crystal	space group	case	functional	remark	result
TiFe<sub>4</sub>In	F-43m, #216	-	PBEsol+DMFT	-	largest lasting moment of a d shell in the paramagnet 1.306 μB; largest instantaneous moment of a d shell 2.150 μB
LaPtGeSi	P2<sub>1</sub>/m, #11	Ge-site Pb, 1 in every 8 substituted	r2SCAN+SOC	-	density of states within about 0.4 eV of the Fermi level 0.340 states/eV per atom
ScAl2Si2	P-3m1	-	BEEF-vdW	-	density of states within about 0.4 eV of the Fermi level 0.341 states/eV per atom
Rb<sub>2</sub>PbTe<sub>2</sub>	Ibam, #72	neutral Pb vacancy, periodic cell with 30 atoms	DFT (LDA)	doubtful: the moment doesn't fit the electron count, so bands are partly filled on this k-mesh	net spin moment of the cell 1.864 μB; largest spin moment on one atom 0.216 μB
pyrite-type GeN<sub>2</sub>	-	N-site Si, 1 in every 16 substituted	mBEEF	doubtful: it includes the strain energy of another functional's geometry	substitution energy 3.83 eV
Ti<sub>3</sub>Co<sub>2</sub>Cu	P-3m1, #164	-	DFT (r2SCAN)	-	magnetic moment 0.14 μB per atom
Pt<sub>8</sub>CuAg<sub>3</sub>	P-4m2, #115	-	EAM (force field)	-	highest zone-centre vibration of the computed cell 220.4 cm⁻¹
FeCo<sub>5</sub>	P4/mmm, #123	(110) facet, 3.5 Å slab	DFT-PBEsol	-	surface energy 2.88 J/m²
Zr8N2O	C2/m	neutral N vacancy, 33-atom cell	DFT-PBEsol	-	density of states within about 0.4 eV of the Fermi level 0.717 states/eV per atom
CaPtSi	P2<sub>1</sub>3, #198	-	DFT (r2SCAN)	-	bulk modulus 92 GPa
Ca<sub>3</sub>PdGa<sub>3</sub>Sn<sub>2</sub>	P-62m, #189	-	DFT (r2SCAN)	-	lattice constant a 7.259 Å; lattice constant c 4.492 Å; density 5.454 g/cm³; mean distance to the nearest neighbour 2.857 Å; mean distance from Pd to its 9 nearest neighbours 2.826 Å
BaMg<sub>3</sub>Ga<sub>2</sub>	C2/m, #12	-	DFT-PBEsol	-	bulk modulus 39 GPa
BaYAgSe<sub>3</sub>	Cmcm, #63	(110) facet, 12.1 Å slab	hybrid DFT (HSE06)	-	theoretical band gap 2.41 eV
MnCoB<sub>2</sub>	Pmc2<sub>1</sub>, #26	-	DFT-PBEsol	-	density of states within about 0.4 eV of the Fermi level 0.714 states/eV per atom; spin polarisation near the Fermi level -28.81 %; largest spin moment on one atom 1.559 μB
MgMnBi<sub>2</sub>S<sub>4</sub>Br<sub>2</sub>	C2/m, #12	(110) facet, 11.1 Å slab	hybrid DFT (HSE06)	not the ground state	surface energy 0.32 J/m²
Ta<sub>2</sub>IrGa<sub>3</sub>	P6<sub>3</sub>/mmc, #194	neutral Ir vacancy, 36-atom cell, μ<sub>i</sub> = μ<sub>i</sub>(pure element)	r2SCAN+SOC	doubtful: it includes the strain energy of another functional's geometry	formation energy 1.74 eV
Cd<sub>5</sub>ZnS<sub>3</sub>Te<sub>3</sub>	Cm, #8	neutral Cd self-interstitial, periodic cell with 36 atoms	DFT (LDA)	-	largest spin moment on one atom 0.001 μB
Ag2SnSiTe4	Fmm2	Au substituting for Sn, 1 in 4	DFT-PBEsol	-	density of states within about 0.4 eV of the Fermi level 0.243 states/eV per atom
Ni<sub>5</sub>Pt<sub>3</sub>Si<sub>4</sub>	I-42m, #121	-	hybrid DFT (HSE06)	-	longitudinal speed of sound in a polycrystal 5.299 km/s; transverse speed of sound in a polycrystal 2.554 km/s; elastic Debye temperature 360.3 K
Ga<sub>2</sub>AlAs<sub>3</sub>	C2, #5	-	hybrid DFT (HSE06)	-	theoretical smallest direct gap 1.732 eV
Sc<sub>4</sub>SbTe<sub>3</sub>	I4/mmm, #139	(100) facet, 5.8 Å slab	r2SCAN+SOC	doubtful	density of states within about 0.2 eV of the Fermi level 0.669 states/eV per atom
Na2BaSiSe4	I-42m	-	AM05	doubtful: it includes the strain energy of another functional's geometry	formation energy -1.24 eV per atom
Ti2RhN	R-3m	(11-20) surface, 4.4 Å film	HISS	-	theoretical band gap 0.00 eV
Pd<sub>5</sub>Ag<sub>3</sub>	Cmmm, #65	-	DFT (LDA)	-	density of states within about 0.4 eV of the Fermi level 0.844 states/eV per atom